* sodium thallium gallium telluride NaTlGa2Te4 (I422): vdW-DF-cx bulk modulus B0 34 GPa
* calcium magnesium cadmium oxide Ca2Mg2CdO5 (Immm): MACE-MPA-0 (machine-learned potential) bulk modulus B0 123 GPa
* PdCuP (P-62m), S substituting for P (9-fold site), 16.7% S: TPSS near-Fermi-level density of states (DOS, window half-width ≈ 0.4 eV) 0.417 states/eV per atom
* Pb2HfTiO6 (Pmm2): PBE calculated width of the largest electronic gap close to EF 2.267 eV, calculated occupied-unoccupied gap 2.267 eV
* ordered In0.5GaAl0.5O3 (R3): HSE06 calculated width of the largest electronic gap close to EF 4.417 eV, calculated occupied-unoccupied gap 4.417 eV
* WGe2 (I4/mmm), Nb substituting for W, 1 in 9: PBEsol cell length a 3.312 angstrom, length of lattice vector c 8.218 angstrom, average bond length at the dopant site (10 nearest neighbors) 2.720 angstrom, per-atom volume change ΔV/V0 0.605 %
* TeSe(110) slab (P4/mmm), 8.6-Å-thick slab: PBEsol specific surface energy 0.23 J/m^2
* SnSi4C3Ge2 (P3m1), neutral Sn-on-C antisite (site 2 of 3), 30-atom cell: rev-vdW-DF2 near-Fermi-level density of states (DOS, window half-width ≈ 0.4 eV) 0.141 states/eV per atom
* InGa2P2As (Cm), neutral As vacancy defect (Vac_{As}), 36-atom supercell: HSE06 calculated occupied-unoccupied gap 0.000 eV
* indium gallium aluminum phosphide InGaAl4P6 (P3m1): r2SCAN V/N 21.4 Å³/atom
* ordered Cd0.5Zn0.5Te(11-20) slab (P3m1), 13.3-Å-thick slab: r2SCAN+D3(BJ) ionization potential 5.50 eV
* Zn3CdO4 (Pm-3m): PBE (remark: doubtful: the cell and its end members may not have kept one structure) mixing energy relative to CdO and ZnO in the Fm-3m structure 87.95 meV per atom
* ordered Hf0.25Zr0.5Ti0.25O2 (I-4): CHGNet 0.3.0+D3(BJ) (machine-learned potential) V/N 11.1 Å³/atom
* rhombohedral Bi(11-20) slab, 11.5-Å-thick slab: LDA (remark: doubtful) near-Fermi-level density of states (DOS, window half-width ≈ 0.2 eV) 0.135 states/eV per atom
* Hf3S5Se (P3m1): r2SCAN+D3(BJ) cell length a 3.641 angstrom, length of lattice vector c 17.76 angstrom
* magnesium lead oxide MgPbO2 (P4/nmm), neutral Pb vacancy defect (Vac_{Pb}), 32-atom simulation cell, with respect to the elemental phases: r2SCAN (remark: doubtful: it includes the strain energy of another functional's geometry) formation enthalpy 4.93 eV